Within DFT (PBEsol), C6H28N6S6Ge2 (P-1) (lattice fixed to that of C6H28N6S6Sn2) (remark: without LO-TO splitting) is found to have a highest zone-center phonon of 3280 cm-1. Within PET-OMat-S (machine-learned potential), Fe2AlS2 (I4/mmm) (remark: without LO-TO splitting) is found to have a highest zone-center phonon of 386 cm-1. Within DFT (PBEsol), Ti4NO (I41md) (remark: without LO-TO splitting) is found to have a highest zone-center phonon of 625 cm-1. Within MACE-MPA-0 (machine-learned potential), V5RhZn2 (P-4m2) (remark: without LO-TO splitting) is found to have a highest zone-center phonon of 210 cm-1.